[DFT-r2SCAN] zirconium titanate(110) surface [I41md], 7.1 Å slab: conduction band minimum below the vacuum level = 4.75 eV
[HLE17] SrHgO2 (strontium mercury oxide) [R-3m], (11-20) surface plane, 11.5 Å slab: conduction band minimum below the vacuum level = 3.11 eV
[DFT-r2SCAN] InMnF3 (indium manganese fluoride) [Ama2], (010) surface plane, 13.5 Å slab (remark: not the ground state): conduction band minimum below the vacuum level = 2.42 eV
[MS2] Hf4ZrSe10 (hafnium zirconium selenide) [C2/m], isolated sheet, number of layers: 1: conduction band minimum below the vacuum level = 5.04 eV
[rVV10] W2Se3Te [P2/m], isolated sheet, thickness of 2 layers: conduction band minimum below the vacuum level = 3.62 eV
[DFT-r2SCAN] SnGe (tin germanide) [P63/mmc], (10-11) surface plane, d_slab = 10.9 Å, hydrogen termination: conduction band minimum below the vacuum level = 3.79 eV
[DFT-PBEsol] NaBH4 [P42/nmc], (001) surface, 11.6 Å film: conduction band minimum below the vacuum level = 0.96 eV
[DFT-HSE06] Sr5N2Se2 [C2/m], (110) surface, 9.2 Å film: conduction band minimum below the vacuum level = 2.53 eV